| Formula | Case | Functional | Remark | Segregation energy of the defect from the RuAl lattice interior (negative = trapped at the boundary) [eV] |
|---|---|---|---|---|
| diffusion of the pair of substitutional S and a vacancy on Ru sites along the coincidence interface of RuAl(110) with Si-terminated 3C-SiC(111) | matched at 13:20 surface cells, rotated by 16.1°, SiC strained by 0.8% and -1.3% | RPBE | the same calculation in r2SCAN missed its lab check; an idealized interface; the defect's lowest form includes an antisite, and might come apart | -1.47 |